Calculated properties

Within TASK, Ba3HfTa4O15 (Pc) is found to have a theoretical TASK lowest direct band gap minus fundamental band gap of 0.31 eV.
Cd₄OS₃ (No. 215) was studied in TASK, where its theoretical TASK lowest direct band gap minus fundamental band gap equals 0.00 eV.